Simulation summary

crystal  space group  method  remark  electron mobility at 300 K (mean over directions) [cm²/(V s)]  electron mobility at 300 K (in the basal plane) [cm²/(V s)]  electron mobility at 300 K (along c) [cm²/(V s)]
MgZnO2  P4/mmm, tetragonal  PBEsol on HSE06 bands + spin-orbit coupling  doubtful  320.9  321.7  319.3